Computed values

compound  system  functional  remark  ΔEIS relative to a lone neutral passivated DB and H2O gas [eV]  E(TS) w.r.t. isolated passivated site (q = 0) + gas-phase H2O [eV]
a C dangling bond (backed by three C, a C on a Si site of the top layer) near the interface of SiO2 on the polar faces of 4H-SiC (model 4)  0.9 Å into the 4H-SiC from interface 1, the Si face, (0001), of 4H-SiC against SiO2, total charge 0, reaction: C-H + H2O → C-OH + H2  r2SCAN+rVV10  one path at one site in one model; not checked against measurements  -0.22  4.42